Computed values

Calculations on P21/c Hf0.5Zr0.5O2 co-doped with 12.5% Al and 6.25% Ce on the cation sublattice, charge-compensated by vacancies on 3.12% of O sites (0 GPa, Hf13Zr13Al4Ce2O62 quasirandom supercell, single configuration) with PBEsol (remark: not checked against measurements) yield an energy relative to the polar orthorhombic Pca2_1 phase of -48.9 meV per formula unit.
With ωB97M-V//r²SCAN+rVV10 with a CCSD(T) cluster correction, we obtain for the etch step (*O)3SiF + HF(g) → (*O)2SiF2 + *OH (HF breaking the Si-O back bond) on α-cristobalite SiO2(101) with 4.9 single Si-OH groups per nm² (1.63 nm² supercell) (remark: not checked against measurements) an E_ads before reaction (negative = bound) of -0.60 eV and a reaction energy ΔE_r from the isolated reactants to the product of 0.17 eV.
With DD-r²SCAN + one-dimensional multiphonon theory with HSE06 coupling, we obtain for a substitutional Sc impurity at the Hf site in monoclinic HfO2 (total spin moment of 1 μB in the 0 charge state and 0 μB in the -1 charge state) (remark: the same atoms are lower as another defect; the host also self-traps holes; from an extrapolated curve; near or past the s-wave limit, so it only shows fast capture; such values missed their lab check badly, and real capture can be far faster) a direct multiphonon hole capture cross-section at 300 K, charge state -1 of 2.9e-12 cm².
With LDA, we obtain for calcium- and hafnium-codoped wurtzite AlN, with 16.7% and 16.7% of cation sites occupied, respectively ((0001) layer biaxially strained by +1%, one Al32Ca8Hf8N48 quasirandom cell, no configurational averaging) (remark: the same calculation in r2SCAN+rVV10 missed its lab check) an ε_xx^∞ (x ⊥ c) of 5.38 and an extraordinary component of the high-frequency dielectric tensor, E ∥ c of 5.61.